WSeTe, 2D form / DFT (r2SCAN) (remark: doubtful) / CBM depth below vacuum: 3.87 eV
VSSe, 2D form / DFT (PBE) (remark: doubtful) / CBM depth below vacuum: 5.76 eV
SnZrS4, 2D form / DFT (r2SCAN) / CBM depth below vacuum: 6.27 eV
SnGeBi4Te8, 2D form, uniaxial strain of +2% in the sheet plane, transverse to the shortest primitive vector / HSEsol (remark: doubtful) / CBM depth below vacuum: 5.12 eV
SbVC2, 2D form / optB88-vdW (remark: doubtful) / CBM depth below vacuum: 5.33 eV
WMoS4, sheet, +1% biaxial strain in its plane / DFT (PBE) / CBM depth below vacuum: 4.27 eV
SnZnS2, 2D form / PBE+SOC (remark: doubtful) / CBM depth below vacuum: 4.31 eV
Sn3ZrS8, 2D form, uniaxial strain of +1.5% in the sheet plane, transverse to the shortest primitive vector, no Poisson relaxation / DFT (PBE) / CBM depth below vacuum: 5.93 eV